{"formula": "C₁₀H₁₁BrN₄", "sg": "P1̄", "xc": "r2SCAN+rVV10", "nearest neighbours (C–H) [Å]": 1.08, "nearest neighbours (N–N) [Å]": 1.31, "nearest neighbours (C–N) [Å]": 1.33, "nearest neighbours (C–Br) [Å]": 1.98}
{"formula": "Bi₂PdRh", "sg": "P3̄m1", "xc": "r2SCAN", "nearest neighbours (Rh–Bi) [Å]": 2.79, "nearest neighbours (Rh–Pd) [Å]": 2.83}